Hg3In2Te6 in C2 by r²SCAN => net magnetization 0.00 μB/atom
Ti2PdCu2 in P4/nmm by r²SCAN => net magnetization 0.00 μB/atom
cubic MgO2 by r²SCAN => net magnetization 0.00 μB/atom
anti-K2NiF4-type Ca4As2O by r²SCAN => net magnetization 0.00 μB/atom